{"formula": "ZnMoO4", "sg": "P-1", "case": "Li on Zn's site", "xc": "the study of a defect (r²SCAN, against HSE06's band edges)", "formation energy of the dopant with the Fermi level at midgap [eV]": 0.72}
{"formula": "6H-SiC", "sg": "P63mc", "case": "B on Si's site", "xc": "the study of a defect (r²SCAN, against HSE06's band edges, with one trapped carrier's self-interaction removed)", "formation energy of the dopant with the Fermi level at midgap [eV]": 1.52}